| formula | space group | theory | remark | E_form [eV/atom] |
|---|---|---|---|---|
| BaTiBi2 | Cmcm | DFT (LDA) | doubtful: it includes the strain energy of another functional's geometry | -0.5 |
| Ag₂F₃ | P4/mmm | DFT (r2SCAN) | - | -1.2 |
| LiFePb₂O₆ | I4/m | rMS-RPBEl | doubtful: it includes the strain energy of another functional's geometry | -0.9 |
| CsRbWO₄ | I4̄ | DFT (r2SCAN) | - | -2.3 |
| Sc₄In₃N₇ | I4mm | DFT (r2SCAN) | - | -1.2 |
| Nb₃VPt₈ | Immm | DFT (r2SCAN) | - | -0.7 |
| Co6HfTaTiSi6 | Fmm2 | DFT-PBEsol | - | -0.7 |
| TiAsS4 | P2/m | rVV10 | doubtful: it includes the strain energy of another functional's geometry | -0.7 |
| Ba₂IrO₄ | P4/mmm | vdW-DF2 | doubtful: it includes the strain energy of another functional's geometry | -2.2 |
| Hf₃Ti₂Se₉Te | P3m1 | DFT (LDA) | doubtful: it includes the strain energy of another functional's geometry | -1.2 |
| CaRuIn | Pnma | DFT (r2SCAN) | - | -0.1 |
| Ta2IrAl3 | P63/mmc | rSCAN | doubtful: it includes the strain energy of another functional's geometry | -0.7 |
| BaO₄ | C2/c | SevenNet-l3i5 (machine-learned potential) | doubtful: it relaxed to a cell whose proportions differ from the given one's by over 8% | -1.1 |
| CdOsF₆ | R3̄ | SevenNet-0 (machine-learned potential) | - | -1.8 |
| ScIn₃AlN₅ | Imm2 | DFT (LDA) | doubtful: it includes the strain energy of another functional's geometry | -1.0 |
| SrGa2PtO6 | R-3 | BEEF-vdW | - | -1.8 |
| Hf₂PdAs₄ | P4̄m2 | hybrid DFT (HSE06) | doubtful: it includes the strain energy of another functional's geometry | -0.8 |
| V₁₂Mo₂SiGe | Fm3̄ | DFT (r2SCAN) | - | -0.2 |
| Au₃Sb | Pm3̄m | MS-PBEl | - | 0.0 |
| VMo₃SSe₇ | Pm | r²SCAN+D3(BJ) | - | -0.8 |
| Mn₂Fe₃Ga₃ | Pmmm | DFT (r2SCAN) | - | -0.1 |
| CoRuNi₂ | Pm | DFT (r2SCAN) | doubtful: it includes the strain energy of another functional's geometry | 0.1 |
| ZnCd₃S₄ | I4̄2m | PET-OMat-S (machine-learned potential) | - | -0.7 |
| Hf5RhNi4 | P4/mmm | RPA@r²SCAN | - | -0.5 |